Simulation summary

[HSE06] nitrogen vacancy near the interface of silicon (001) with Si2N2O, 0.2 Å into the Si from interface 1, at a site bonded to 3 Si (remark: one site in one model; this method missed its lab check): A_iso(29Si) of the atom with the highest spin population, q = 0 = -320.1 MHz
[HSE06] Ge vacancy near the SiO2/Si0.5Ge0.5(001) interface (Si0.5Ge0.5 strained to Si), 6.2 Å into the Si0.5Ge0.5 from interface 2, at a site bonded to 2 Ge + 2 Si (remark: one site in one model; this method missed its lab check): A_iso(29Si) of the atom with the highest spin population, q = -1 = -410.4 MHz
[HSE06] O vacancy with added H and Cl near the interface of Si4O5N2 on Si(001), 0.3 Å into the amorphous Si4O5N2 from interface 1 (remark: one site in one model; this method missed its lab check): A_iso(29Si) of the atom with the highest spin population, q = +1 = -345.2 MHz
[HSE06] an O vacancy near the interface of nitrided SiO2 on Si(001), 0.9 Å into the Si from interface 1, at a site bonded to 2 Si (remark: one site in one model; this method missed its lab check): A_iso(29Si) of the atom with the highest spin population, q = -1 = -315.4 MHz
[HSE06] V_C near the polar-face nitrided SiO2–4H-SiC interface, 6.4 Å into the 4H-SiC from interface 1, the Si face, (0001), of 4H-SiC against nitrided SiO2, at a site bonded to 4 Si (remark: one site in one model; this method missed its lab check): A_iso(29Si) of the atom with the highest spin population, q = +1 = -125.9 MHz
[HSE06] vacant N site near the boundary between Si3N4 and GaN(1-100), 3.5 Å into the amorphous Si3N4 from interface 2, at a site bonded to 3 Si (remark: one site in one model; this method missed its lab check): A_iso(29Si) of the atom with the highest spin population, q = 0 = -766.9 MHz